Calculated properties

With r2SCAN+rVV10, we obtain for GePbS4Sr (P21/m, monoclinic) a field gradient Vzz (Sr) of -4.06 ×10²¹ V/m², a field gradient's asymmetry (Sr) of 0.60, a quadrupole coupling size (Sr) of 29.9 MHz, a highest NQR line (Sr) of 4.84 MHz, a field gradient Vzz (Pb) of -6.47 ×10²¹ V/m² and a field gradient's asymmetry (Pb) of 0.78. Calculations on Sc6Se5 (C2/m, monoclinic) with r2SCAN yield a colour CIELAB (L*) of 78, a colour CIELAB (a*) of -2, a colour CIELAB (b*) of 20 and a colour CIELAB (C*) of 20. Calculations on Li2O7Ru2Sr (I4/mmm, tetragonal) with r2SCAN yield a distance to the next valence band of its spin of 0.00 eV. Calculations on Ga2Ru3Zr (P-3m1, trigonal) with r2SCAN yield a colour CIELAB (L*) of 74, a colour CIELAB (a*) of 0.00, a colour CIELAB (b*) of -3 and a colour CIELAB (C*) of 3. Calculations on SrFe4Sn6 (Fmm2) with r2SCAN yield a bulk modulus of 67 GPa. Calculations on C7H11N3O2S (P-1) with r2SCAN+rVV10 yield an elastic constant (C24) of -1.4 GPa, an elastic constant (C25) of -1.2 GPa, an elastic constant (C26) of 1.2 GPa, an elastic constant (C34) of 4.0 GPa, an elastic constant (C35) of -8.6 GPa and an elastic constant (C36) of -0.5 GPa. With r2SCAN+U, we obtain for Ca3Fe2O7 (Cmc21, orthorhombic) a nearest neighbours (Fe–O) of 1.91 Å and a nearest neighbours (Ca–O) of 2.28 Å. With r2SCAN, we obtain for Fe2Pt6Rh (C2/m, monoclinic) a mean Bader basin volume (Fe) of 9.7 Å³, a mean Bader basin volume (Rh) of 14.2 Å³ and a mean Bader basin volume (Pt) of 16.4 Å³.